First-principles data

| formula | space group | case | functional | result |
|---|---|---|---|---|
| Cu₃Rh | #166 | - | PET-OMat-S (machine-learned potential) | Voigt–Reuss–Hill shear modulus 65.93 GPa; Hill Young's modulus EH 174.4 GPa; elastic stiffness coefficient c11 280.4 GPa; elastic stiffness coefficient c12 120.1 GPa; elastic stiffness coefficient c13 100.5 GPa; elastic stiffness coefficient c33 272.8 GPa |
| CoMo | #221 | - | DFT-r2SCAN | V/N 13.5 Å3/atom |
| ordered W₀.₅Mo₀.₅Al₅ | #149 | under biaxial strain of +2% in the (0001) plane | DFT-PBE | computed band gap Eg 0.00 eV |
| trirutile Cr₂O₆Te | - | - | DFT-r2SCAN | magnetic moment per atom 0.00 μ_B/atom |